Computed values

We ran PBEsol on ordered K0.5Rb0.5CuCl1.5Br1.5 (Cm, No. 8) (remark: doubtful: the cell and its end members may not have kept one structure) and found that its energy of mixing from Rb2Cu2Cl3Br3 and K2Cu2Cl3Br3 in the Cm structure is -1.094 meV/atom.